compound & symmetry & method & remark & result \\
\hline
Mg$_{2}$AgBi & P4/mmm & r2SCAN & - & volume 22.3 Å³/atom \\
Hf$_{2}$AgGa$_{3}$ & Cm & r2SCAN & - & energy of formation -0.37 eV/atom \\
CaMnGe & P4/nmm & r2SCAN & - & bulk modulus 57 GPa \\
Fr$_{2}$ZnGe & Cmcm & r2SCAN shifted to the HSE06 gap + spin-orbit coupling & - & refractive index at 589 nm (along a) 3.13; refractive index at 589 nm (along b) 3.88; refractive index at 589 nm (along c) 3.85 \\
EuSn$_{3}$ & Pm$\bar{3}$m & r2SCAN & - & electrons per atom (filled shells, Sn 5p) 2.4; band centre from the Fermi level (filled shells, Sn 5p) -2.81 eV \\
Ba$_{2}$CuF$_{6}$ & I4/mmm & r2SCAN & - & bulk over shear modulus 2.40; longitudinal sound speed 4.34 km/s; transverse sound speed 2.24 km/s; mean sound speed 2.51 km/s; Debye temperature 304 K; minimum lattice thermal conductivity 0.81 W/(m K) \\
Bi$_{4}$MnSe$_{7}$ & Cm & r2SCAN+rVV10 & - & energy of formation -0.50 eV/atom \\
CaYNi$_{2}$In$_{4}$ & Amm2 & r2SCAN & metallic, and in good metals electrons carry most of the heat & bulk over shear modulus 1.91; longitudinal sound speed 4.31 km/s; transverse sound speed 2.39 km/s; mean sound speed 2.66 km/s; Debye temperature 288 K; minimum lattice thermal conductivity 0.67 W/(m K) \\
Ag$_{2}$Au$_{9}$In & P4/mmm & r2SCAN & - & elastic constant (C11) 152 GPa; elastic constant (C12) 127 GPa; elastic constant (C13) 129 GPa; elastic constant (C33) 150 GPa; elastic constant (C44) 23.6 GPa; elastic constant (C66) 22.9 GPa \\
NiIr$_{3}$ & Cmmm & r2SCAN & - & mean Bader charge (Ni) 0.43 e; mean Bader charge (Ir) -0.14 e \\
Cu$_{4}$MnS$_{4}$ & I$\bar{4}$2m & r2SCAN & - & shear modulus 33.2 GPa; Young's modulus 87.8 GPa; Poisson ratio 0.32; density 4.79 g/cm³; hydrostatic bulk modulus 81.9 GPa; universal anisotropy index 0.20 \\
Th$_{2}$N$_{2}$S & P$\bar{3}$m1 & r2SCAN & - & electron mass (in the ab plane) 0.66 m_e; electron mass (along c) 1.0 m_e \\